Computed values

| compound | space group | system | functional | remark | result |
|---|---|---|---|---|---|
| La₂Ni₂Ga(100) | #15 | 13.6 Å film | BEEF-vdW | - | density of states within about 0.2 eV of the Fermi level 0.764 states/eV per atom |
| Mn₃Fe₂Si₃ | #193 | - | rMS-RPBEl | - | density of states within about 0.4 eV of the Fermi level 0.526 states/eV per atom; spin polarisation near the Fermi level -37.36 %; largest spin moment on one atom 3.157 μB |
| Hf2Ga5 | P4/mbm | (100) surface, 4.7 Å film | DFT (LDA) | - | work function 4.12 eV |
| Ba₉In₄N | #2 | neutral v_{In}, 28-atom cell, from the pure elements | MACE-MPA-0 (machine-learned potential) | - | defect formation energy 0.88 eV |
| Zr2B | C2/m | - | DFT-r2SCAN | - | elastic Debye temperature 445.3 K |
| Sr₂PtZn | #38 | Hg_{Zn}, 1 in 6 | BLYP | doubtful: it includes the strain energy of another functional's geometry | substitution energy -0.33 eV |
| CoNi3Cu3 | Imm2 | - | OFR2 | - | density of states within about 0.4 eV of the Fermi level 1.094 states/eV per atom; spin polarisation near the Fermi level -45.44 %; largest spin moment on one atom 1.732 μB |
| PtAg | #59 | - | DFT-r2SCAN | doubtful | density of states within about 0.2 eV of the Fermi level 0.386 states/eV per atom; mean Fermi velocity 8.521 10⁵ m/s |
| Hf₂Zr₂NbN₅ | #5 | - | DFT-r2SCAN | - | lattice constant a 5.545 Å; lattice constant b 16.03 Å; lattice constant c 3.197 Å |
| ScTiSi(001) | #129 | 21.5 Å film | DFT-PBEsol | - | density of states within about 0.2 eV of the Fermi level 0.851 states/eV per atom |
| MgCd₂ZnSe₄(112̄0) | #156 | 10.5 Å film | DFT-HSE06 | - | mean distance to the nearest neighbour 2.530 Å; distance between the film's outermost nuclei 9.050 Å; shortest distance between two atoms 2.372 Å |
| InAl₃P₂As₂ | #156 | neutral v_{As} (next to 3 Al and 1 In), 72-atom cell | DFT-r2SCAN | - | mean outward shift of the defect site's first shell of neighbours -0.185 Å; largest shift of a host atom 0.651 Å |
| Mg₃La₃IrPd₂(101̄0) | #189 | 13.0 Å film | vdW-DF-C09 | - | density of states within about 0.2 eV of the Fermi level 0.754 states/eV per atom |
| Ca4Pt3 | R-3m | - | MACE-MPA-0 (machine-learned potential) | - | lowest optical phonon at the zone centre (negative if imaginary) 53.29 cm⁻¹ |
| MgCd₃Zn₂Te₄S₂ | #8 | - | DFT-PBEsol | - | energy of formation -0.54 eV/atom |
| CsLiTeCl₆(112̄0) | #149 | 6.6 Å film | DFT-r2SCAN | - | mean distance to the nearest neighbour 2.468 Å; distance between the film's outermost nuclei 5.653 Å; shortest distance between two atoms 2.177 Å |